Within DFT (r2SCAN), intermetallic HfMoTc2 (space group Fm-3m, #225) is found to have a density ρ of 12.24 g cm⁻³, an energy above the convex hull of competing phases of -12 meV atom⁻¹, an energy of cohesion of 6.45 eV atom⁻¹ and a D(E_F) of 0.35 per eV per atom.

anti-bixbyite cadmium nitride (no spin) was studied in hybrid DFT (HSE06), where its density ρ equals 7.61 g cm⁻³. When Cd3N2 (Ia-3) is measured, the density is 7.67 g/cm³.

CdSnSe3 (cadmium tin selenide) (space group C222_1, #20) (wavelength: 470, thickness: 400, diameter: 20, bias: 0.8, gap: HSE06, bands: semilocal) was studied in a photodiode's simulation (drift-diffusion, with HSE06's gap and AMSET on r2SCAN's bands), where its photodetector bandwidth equals 28.18 GHz, its quantum efficiency η at λ = 470 nm equals 100 %, its efficiency-bandwidth product equals 28.05 GHz and its photocurrent density at saturation equals 4741.2 A/cm².

Sc3HfN4 (scandium hafnium nitride) (space group Pm-3m, #221) was studied in DFT (r2SCAN), where its minimum over directions of the r2SCAN phonon-limited resistivity ρ at 300 K equals 11.18 μΩ cm, its maximum-to-minimum directional resistivity ratio from the r²SCAN functional equals 1.00, its phonon-limited resistivity at 77 K from the Ziman formula (r2SCAN) equals 0.59 μΩ cm, its phonon-limited temperature coefficient of resistivity α (r2SCAN, 300 K) equals 0.517 % per K, its Drude relaxation time at 300 K (r2SCAN) equals 17.0 fs and its unscreened plasma frequency ω_p from the r²SCAN functional equals 5.08 eV.

Within DFT (r2SCAN), the (203) surface of Ta5Nb4Ni28 (space group C2/m) (no spin) is found to have a surface formation energy of 2.89 J/m^2.

Within hybrid DFT (HSE06), SmEr9Bi2Pt2Sn7Ge3O42 (space group P-3m1, #164) (remark: 4f levels left out) is found to have a theoretical energy gap of 4.55 eV.

Within DFT (r2SCAN), LiSc2O3 (lithium scandium oxide) (space group Immm, #71) is found to have a G-modulus of 111 GPa and a Young's modulus of elasticity of 270 GPa.

Within DFT (PBEsol), MgRh2TiO6 (magnesium rhodium titanium oxide) (space group R3, #146) (temperature: 300) is found to have a phonon thermal conductivity κ_ph in the best heat-conducting direction at 300 K (Boltzmann transport, PBEsol functional) of 17.80 W/(m K), a directionally averaged isotopically pure lattice thermal conductivity κ_lat at 300 K from the Boltzmann transport equation with the PBEsol functional of 14.87 W/(m K), a 4ph share of the total scattering rate of heat-carrying phonons in a PBEsol phonon BTE calculation at 300 K of 3.9 %, a MFP above which phonons contribute half of κ_L at 300 K from the Boltzmann transport equation with PBEsol of 54.7 nm, a phonon thermal conductivity in the a direction at 300 K from the BTE with PBEsol force constants of 13.31 W/(m K) and a κ_L along b at 300 K (BTE, PBEsol) of 13.31 W/(m K).

Within DFT (PBEsol), Ni12B3P (space group Pm, #6) is found to have a density ρ of 8.38 g cm⁻³, an energy above the convex hull of competing phases of 13 meV atom⁻¹ and a D(E_F) of 0.61 per eV per atom.

Within Boltzmann transport at a constant relaxation time (r2SCAN's bands fitted to HSE06's, with spin-orbit coupling), ordered Mg0.25Cd0.75Sb2 (space group C222, #21) (temperature: 300, bands: hse06, doping: 19) is found to have a thermopower at 300 K for 10¹⁹ cm⁻³ hole doping within the constant scattering time approximation of 276 uV/K, a hole inertial (conductivity) effective mass at 300 K for p = 10¹⁹ cm⁻³ of 0.40 m0, a Fermi surface complexity factor at a hole concentration of 10¹⁹ cm⁻³ and 300 K of 3.1, a maximum p-type power factor at 300 K (τ = 10 fs) of 19.0 μW/(cm K²), a maximum p-type power factor along the best axis at 300 K (τ = 10 fs) of 23.5 μW/(cm K²) and a best-to-worst-axis S²σ ratio at 300 K, at the hole concentration that maximizes the best-axis S²σ of 2.0.

a (10-10)-oriented Hf4GeN3 surface (space group P6_3/mmc, #194) was studied in r2SCAN+rVV10, where its surface formation energy equals 2.17 J/m^2.

Within Boltzmann equation in r2SCAN, with Au's mass set to 63.5, Li2AuTaTe4 (space group P-42m) (temperature: 300, mass of: Au, mass: 63.5) is found to have a coherence fraction κ_C/(κ_P + κ_C) at 300 K from r2SCAN BTE calculations with one element's mass modified of 2.22 %, a four-phonon scattering fraction for heat-carrying modes at 300 K from the Boltzmann transport equation with r2SCAN and an altered atomic mass for one element of 38.4 %, a phonon mean free path at 50% cumulative lattice thermal conductivity at 300 K (BTE, r2SCAN, one element's mass changed) of 91.8 nm, a BTE-calculated LTC along the a axis at 300 K using r2SCAN with one element assigned a different mass of 1.58 W/(m K), a phonon thermal conductivity along the b axis at T = 300 K from r²SCAN Boltzmann transport calculations with the mass of one atomic species modified of 1.58 W/(m K) and a lattice thermal conductivity along the c axis at 300 K (BTE, r2SCAN, one element's mass modified) of 3.83 W/(m K).

strontium metaborate (SrB2O4) (space group C2, #5) was studied in DFT (r2SCAN), where its G-modulus equals 38 GPa and its Young's modulus of elasticity equals 98 GPa.

Within r2SCANh, LiSi2As3 (space group Cmc2_1, #36) is found to have a theoretical energy gap of 1.87 eV.

In3GaSeS3 (space group P2_1/m, #11) was studied in r2SCAN+rVV10, where its density ρ equals 5.15 g cm⁻³ and its energy of cohesion equals 3.54 eV atom⁻¹.

Within TASK, Zr3OS5 (space group Cm, #8) is found to have a theoretical energy gap of 1.77 eV.